Simulation summary

When Mo1 Nb1 S1 Se3 (P3m1) is calculated with GFN1-xTB (tight binding) (remark: doubtful: it relaxed to a cell whose proportions differ from the given one's by over 8%), the average volume per atom is 18.2 Å3/atom. When SrMg2Ti2O7 (Imm2) (-3% uniaxial strain along [100]) is calculated with r2SCAN, the ε(0) is 45.6.